First-principles data

Q: What does DFT (PBEsol) give for cubic Zn8PdNi3 (Pm-3m, No. 221)?
A: The lowest ω_opt(Γ) (< 0 if imaginary) is 62.30 cm⁻¹.

Q: What does DFT (PBEsol) give for hexagonal ZnAgHf (P-6m2, No. 187)?
A: The lowest ω_opt(Γ) (< 0 if imaginary) is 82.66 cm⁻¹.

Q: What does HSE06 hybrid DFT give for rhombohedral Zn3Cd2S2Te3 (R3m, No. 160) (under 0.5 GPa)?
A: The lowest ω_opt(Γ) (< 0 if imaginary) is 26.26 cm⁻¹.

Q: What does r2SCAN meta-GGA give for Ca2AlGeP (P21/m)?
A: The lowest ω_opt(Γ) (< 0 if imaginary) is 66.36 cm⁻¹, the average lattice thermal conductivity at 300 K is 2.298 W m-1 K-1 and the isotopically pure lattice thermal conductivity κ_pure at 300 K, averaged over x, y and z is 2.321 W m-1 K-1.

Q: What does DFT (PBEsol) give for ScInS3 (P21/m) (on the lattice of ScInSe3)?
A: The lowest ω_opt(Γ) (< 0 if imaginary) is 35.44 cm⁻¹, the ε∞ (isotropic average) is 5.972 and the n_avg (long-wavelength limit, mean over directions) is 2.444.

Q: What does r2SCAN meta-GGA give for Al4AsSb3 (Pmm2)?
A: The lowest ω_opt(Γ) (< 0 if imaginary) is 66.17 cm⁻¹.

Task: estimate the HSE06 hybrid DFT result for rhombohedral ZnNiAgLa (R3m, No. 160).
Answer: lowest ω_opt(Γ) (< 0 if imaginary) 87.80 cm⁻¹

Q: What does DFT (PBEsol) give for tetragonal Ag2BeGeTe4 (I-42m, No. 121)?
A: The lowest ω_opt(Γ) (< 0 if imaginary) is 37.12 cm⁻¹.

Task: estimate the HSE06 hybrid DFT result for monoclinic CuMo3 (P2/m, No. 10) (in the Mo3Ag lattice).
Answer: lowest ω_opt(Γ) (< 0 if imaginary) 54.16 cm⁻¹

Q: What does DFT (PBEsol) give for tetragonal Al4Ga3Ca (P4/mmm, No. 123)?
A: The lowest ω_opt(Γ) (< 0 if imaginary) is 43.61 cm⁻¹, the ρab (phonon-limited, 300 K) is 16.64 μΩ·cm, the c-axis ρe-ph at 300 K is 61.51 μΩ·cm, the electron-phonon mass enhancement parameter λ is 0.458 and the conduction-electron mean free path at 300 K is 8.471 nm.

Task: estimate the PET-OMat-S (machine-learned potential) result for hexagonal CoMnGe ((10-10) plane strained biaxially by +2.4%, remaining dimensions unchanged).
Answer: lowest ω_opt(Γ) (< 0 if imaginary) 74.12 cm⁻¹

Task: estimate the HSE06 hybrid DFT result for C40 vanadium disilicide (P6222, No. 180) (+2.4% axial strain in the [11-20] direction).
Answer: lowest ω_opt(Γ) (< 0 if imaginary) 164.7 cm⁻¹